Calculated properties

Q: What does TASK give for a Ga vacancy near the interface of amorphous SiO2 on amorphous InGaZnO4 (2.6 Å into the amorphous InGaZnO4 from interface 1) (remark: one site in one model; one charge is only metastable; the glass itself may hold the carrier; includes a wider rearrangement of the stack; the same calculation in HSE06 missed its lab check)?
A: The transition level above valence band of amorphous InGaZnO4 (+1/0) is -0.05 eV.